Computed values

* V5La4Pb8S22 (P-1): r2SCAN+rVV10 bulk elastic modulus 58 GPa
* Bi2Sr4Te (I-42d): r2SCAN+rVV10 bulk elastic modulus 33 GPa
* BeMnMoNb3Si2 (C2/m): r²SCAN bulk elastic modulus 193 GPa
* B11C12N9 (Fmm2): r²SCAN bulk elastic modulus 128 GPa
* Sn2InCuCo2Ta2Hf (Imm2): r²SCAN bulk elastic modulus 153 GPa
* GaCu4Sc (F-43m): LDA bulk elastic modulus 151 GPa
* Ga2Pd5Sc (I4/mmm): r²SCAN bulk elastic modulus 161 GPa
* TiZr3N5 (Cm): r²SCAN bulk elastic modulus 214 GPa
* Sr4Ti3GeO12 (P4/mnc): r²SCAN bulk elastic modulus 189 GPa
* Ni3Sb (Cmcm): r²SCAN bulk elastic modulus 158 GPa
* NaLiLa7Co4Zn4B4 (I4mm): r2SCAN+rVV10 bulk elastic modulus 46 GPa
* Sc4LaAs5 (I4/m): r²SCAN bulk elastic modulus 84 GPa